Mn2Rh3Bi (P-3m1), (10-13) surface by r²SCAN -> work function 4.22 eV
Sc5HfN4(11-2) surface (C2/m) by r²SCAN -> work function 2.62 eV
YZrRe3Os(10-10) surface (P63mc) by r²SCAN -> work function 3.36 eV
TiRhSn (F-43m), (210) surface by r²SCAN -> work function 4.36 eV
ScTiGa4(114) surface (I-4m2) by r²SCAN -> work function 4.20 eV
NiIrGe2(110) surface (Pmc21), non-spin-polarized by r2SCAN+rVV10 -> work function 4.72 eV
Ti4AuGa2Al9(111) surface (I4/mmm) by r²SCAN -> work function 4.49 eV
Sm2FeRh5B2(201) surface (P4/mbm) by r²SCAN -> work function 3.41 eV
MgVRuIr(210) surface (F-43m) by r²SCAN -> work function 3.99 eV
Nb5GaGe3 (P63/mcm), (10-11) surface by r²SCAN -> work function 4.07 eV
WB(210) surface (Pnma) by r²SCAN -> work function 4.81 eV
SrSn(010) surface (Cmcm) by r²SCAN -> work function 2.01 eV
Pd6PtAu2Cd9(313) surface (Cmmm) by r²SCAN -> work function 4.52 eV
MnIrGa(11-20) surface (P63/mmc) by r²SCAN -> work function 4.73 eV
Ni2Zn2Ge (P-3m1), (01-12) surface, no spin by r²SCAN -> work function 4.55 eV
Rh2TiAl(100) surface (I4/mmm) by r²SCAN -> work function 4.45 eV
Ca3Pd12Ag (Im-3m), (111) surface by r2SCAN+rVV10 -> work function 4.01 eV
Th3Pt4(4-3-11) surface (R-3) by r²SCAN -> work function 3.41 eV
LaYPd5Si2(113) surface (P4/mmm) by r²SCAN -> work function 3.86 eV
Fe6Si2P(10-11) surface (P-62m) by r²SCAN -> work function 4.27 eV
Zr3NiPt2(010) surface (Cmcm), non-spin-polarized by r²SCAN -> work function 3.78 eV
L12 ZrRh3 (Pm-3m), (110) surface by r²SCAN -> work function 4.19 eV
HfTaTc2(211) surface (Fm-3m) by r²SCAN -> work function 3.88 eV
DyRh2B2 (I4/mmm), (103) surface by r²SCAN -> work function 3.95 eV
Sc3ZrP4 (C2/m), (101) surface by r²SCAN -> work function 3.91 eV
Sc2NiGe6(100) surface (Cmmm), non-spin-polarized by r²SCAN -> work function 4.37 eV
CaPd2B(10-11) surface (P6222) by r²SCAN -> work function 2.89 eV
Mo3Ru(310) surface (Pm-3n) by r²SCAN -> work function 4.39 eV
SrNi4B(11-22) surface (P6/mmm), non-spin-polarized by r²SCAN -> work function 3.17 eV
CrB-type ZrAl(100) surface by r²SCAN -> work function 3.20 eV
Ca9Mo2O9(001) surface (I4/mmm) by r²SCAN -> work function 3.18 eV
Sc2MoAl3(11-20) surface (R-3m) by r²SCAN -> work function 4.24 eV